## cubic Ru13Sn3 (space group No. 221), with the lattice vectors of Fe13Sn3
OFR2 results
average DOS within approximately ±0.4 eV of the Fermi level: 1.275 states/eV per atom
spin polarization near the Fermi level: -3.54 %
maximum site-projected spin moment: 1.055 Bohr magnetons

## tetragonal Ni8N (space group No. 136)
PBEsol results
average DOS within approximately ±0.4 eV of the Fermi level: 1.388 states/eV per atom
spin polarization near the Fermi level: -35.62 %
maximum site-projected spin moment: 0.521 Bohr magnetons

## PdCu6Al7 (space group P2/m)
LDA results
average DOS within approximately ±0.4 eV of the Fermi level: 0.241 states/eV per atom

## cubic Fe13Ge3 (space group No. 221), -0.75% uniaxial deformation along [110]
r2SCAN results
average DOS within approximately ±0.4 eV of the Fermi level: 0.634 states/eV per atom
spin polarization near the Fermi level: -44.47 %
maximum site-projected spin moment: 2.884 Bohr magnetons
energy relative to the unstrained structure: -0.031 meV per atom
uniaxial stress (tension positive): -0.044 GPa

## tetragonal Y2Cu4As5 (space group No. 139), +1.6% uniaxial deformation along [110]
r2SCAN results
average DOS within approximately ±0.4 eV of the Fermi level: 0.299 states/eV per atom
energy relative to the unstrained structure: 1.658 meV per atom
uniaxial stress (tension positive): 1.649 GPa

## UOsGa5 (space group P4/mmm)
HSE12 results
average DOS within approximately ±0.4 eV of the Fermi level: 0.382 states/eV per atom
maximum site-projected spin moment: 2.018 Bohr magnetons

## Pt5Ni3 (space group P4/mmm), spins ferromagnetic
PBEsol results
average DOS within approximately ±0.4 eV of the Fermi level: 1.466 states/eV per atom
spin polarization near the Fermi level: -31.10 %
maximum site-projected spin moment: 0.772 Bohr magnetons

## orthorhombic PdPtSe4 (space group No. 29)
PBEsol results
average DOS within approximately ±0.4 eV of the Fermi level: 0.583 states/eV per atom

## orthorhombic SrLaAg2Si2 (space group No. 51), with the lattice vectors of SrLaZn2Si2
TM results
average DOS within approximately ±0.4 eV of the Fermi level: 0.462 states/eV per atom

## trigonal SnPt4S7Se3 (space group No. 156), P = 1.5 GPa
rev-vdW-DF2 results
average DOS within approximately ±0.4 eV of the Fermi level: 0.163 states/eV per atom

## tetragonal Y3ZnGa2 (space group No. 139), I4/mmm-type order, 56% pairs of dissimilar atoms
LDA results
average DOS within approximately ±0.4 eV of the Fermi level: 0.617 states/eV per atom

## MgHf4TiNi6 (space group Imm2)
vdW-DF2 results
average DOS within approximately ±0.4 eV of the Fermi level: 0.818 states/eV per atom

## BiSb3Te6 (space group C2/c)
PBEsol results
average DOS within approximately ±0.4 eV of the Fermi level: 0.594 states/eV per atom

## triclinic C4N5S3 (space group No. 2), +1% (100) biaxial strain
rVV10 results
average DOS within approximately ±0.4 eV of the Fermi level: 0.183 states/eV per atom
energy relative to the unstrained structure: 0.235 meV per atom
half-trace of the in-plane stress tensor (compression negative): 0.342 GPa

## orthorhombic MgAg2TeSe4 (space group No. 74), Imma-type order, 62% pairs of dissimilar atoms
SCAN+rVV10 results
average DOS within approximately ±0.4 eV of the Fermi level: 0.391 states/eV per atom

## orthorhombic CaNi2Pd2Pb6 (space group No. 38)
HSE06 results
average DOS within approximately ±0.4 eV of the Fermi level: 0.431 states/eV per atom